Computed values

- Si4O5N2 on Si(001), O atom (bonded to 3 Si at 1.75 to 1.85 Å; 0.1 Å from the defect's centre; 0.3 Å into the amorphous Si4O5N2 from the interface) at an N vacancy (charge +1; 0.4 Å into the amorphous Si4O5N2 from the interface) in a stack: HSE06 ΔSCF (remark: atoms' shifts narrowly missed their lab check; one small model of the interface; atoms move off their sites) ΔEB(O 1s) referenced to the average line position inside the a-Si₄O₅N₂ layer without the defect 1.34 eV
- Si (space group No. 227), Si-site Pd impurity at the 90-degree Shockley partial dislocation, Burgers vector 1/6⟨112⟩, line along ⟨110⟩, glide plane (111), core structure: glide set, with the double-period reconstruction, one defect per 15.4 Å of line: r²SCAN shortest bond length of Pd at the dislocation core in the 0 charge state 2.33 Å, Löwdin atomic charge of Pd at the dislocation core (defect charge state 0) 0.38 e, distance r from the core center, most stable site, charge state 0 0.8 Å, excess Voronoi volume, in the undecorated dislocation core, of the lowest-energy site for defect charge 0 0.8 %
- Hf on Ta's site in amorphous TaB2, mean over sites: r²SCAN (remark: not checked against measurements; a learned potential made the glass; sites were chosen for an easy hop of the host's atom) dopant–vacancy pair binding energy, adjacent Ta vacancy, positive if attractive 0.16 eV, energy barrier for hopping into an adjacent Ta vacancy 1.85 eV, excess activation energy of vacancy-mediated hopping over Ta's own (hop barrier difference less vacancy binding) -0.20 eV
- indium phosphide (InP) (space group No. 216), primary knock-on phosphorus atom, 4-fold coordinated by In, 144 atoms in the cell, 0 K, knock-on direction ≈3° from [1̄1̄1̄] and 3° from an outward bond vector, In atom 2.5 Å ahead and 0.1 Å off that line: r2SCAN molecular dynamics (remark: not checked against measurements) stored defect energy after relaxation (17.2 eV PKA) 5.48 eV
- R3m γ-InSe with 2% Zn_In (Zn concentration 3.4×10²⁰ cm⁻³), layered bulk, q = 0 dopants in a periodic supercell, site adjacent to 3 Se and 1 In on the −z side of its layer, cell fixed at the host r2SCAN+rVV10 lattice, dopant site 3m, spin-orbit coupling not included: LAK on r2SCAN+rVV10 geometries (remark: the same calculation in HSE06 missed its lab check; another form is close in energy, and other methods may prefer it) calculated bandgap shift of the undoped host with the same number of holes and a uniform compensating background 0.009 eV, increase in the optical gap ΔEg,opt (undoped host, equal hole density in jellium) 0.468 eV, hole optical effective mass (undoped host, same hole concentration, jellium background) 0.505 m_0, unscreened plasma energy Ep of the host crystal with the same hole density compensated by jellium instead of dopant ions 0.963 eV
- gaseous AlMe2(hfac), name: (hexafluoroacetylacetonato)dimethylaluminium: G0W0@ωB97X-D3(BJ)//ωB97X-D3(BJ) (remark: not checked against measurements) binding energy of occupied level 14 counted down from the HOMO, degenerate levels counted once 17.4 eV, binding energy of occupied level 15 counted down from the HOMO, degenerate levels counted once 17.4 eV, binding energy of occupied level 16 counted down from the HOMO, degenerate levels counted once 18.2 eV, binding energy of occupied level 17 counted down from the HOMO, degenerate levels counted once 19.2 eV, binding energy of occupied level 18 counted down from the HOMO, degenerate levels counted once 19.5 eV, binding energy of occupied level 19 counted down from the HOMO, degenerate levels counted once 20.9 eV
- a-InZnO (In:Zn = 5:1), In atom (bonded to 5 O; 3.08 Å from the defect) at interstitial H (charge +1; as a hydroxyl; nearest metals In at 2.6 Å, In at 2.8 Å, In at 2.9 Å, In at 2.9 Å and In at 3.1 Å): r²SCAN (remark: not checked against measurements; a learned potential made the glass; without the cell's charged background, about 0.2 eV higher per unit of positive charge; with the core hole its sign may differ) initial-state chemical shift of the In 1s binding energy from its mean in the defect-free film -0.08 eV, ΔEB(In 1s, initial state) with respect to the same site in the defect-free cell 0.14 eV
- ordered Hf₀.₅Zr₀.₅O₂ (space group No. 7), complex of a strontium dopant on a hafnium site and a carbon dopant on an oxygen site, polar o-phase, alternating Hf/Zr (001) layers, q = -2, 4-coordinate O site, defect point group C1: PBEsol at r2SCAN's lattice C-O bond distance at the defect site 1.537 Å
- α-phase Al₂O₃(0001) surface after hydroxylation, with an areal density of bridging OH of 15.3 nm⁻², reaction O-H* + MnCp2 → O-Mn(C5H5)* + CpH (first ligand exchange), surface supercell of 1.37 nm²: RPBE//r2SCAN+rVV10 (remark: r2SCAN+rVV10 missed its lab check on barriers; a higher saddle may lie on the way; a spin crossing wasn't calculated; the path ends above the lowest product, and the step's own rise may be far lower; the saddle covers only a later part of the step) effective energy barrier including the desorption step (largest climb from any state to any later state) 1.82 eV
- elementary step Rh(hfac)(CO)₂* → Rh(hfac)(CO)* + CO* on Al-precovered Rh(111) (11.4 Al/nm²), 1.57 nm² cell, hfac: hexafluoroacetylacetonate: optB88-vdW//rev-vdW-DF2 (remark: the same calculation in rev-vdW-DF2 missed its lab check on clean surfaces' barriers; the surface itself rearranges; it may split as it lands; the layer has a lower arrangement that the search missed; the search may have missed a lower arrangement of the layer) ETS − EIS, with the adsorbed reactant as initial state 0.59 eV
- initially bare GaAs(110), after adsorbing 22.2 F per nm², removal of one surface atom as GaF(g), 1.35 nm² cell: HSE06//r2SCAN+rVV10 (remark: not checked against measurements; a rebuilt layer, which a real surface needn't reach; an upper bound) E_removal (easiest site found, any ligands from the surface) 1.99 eV
- Nb substituted at the Ni position in non-crystalline Ni₅₀Ta₅₀, averaged over sites: PBEsol on r2SCAN geometries (remark: not checked against measurements; a learned potential made the glass; some hops end in hardly any well; only 1 site gave a value; sites were chosen for an easy hop of the host's atom) energy barrier for hopping into an adjacent Ni vacancy 2.77 eV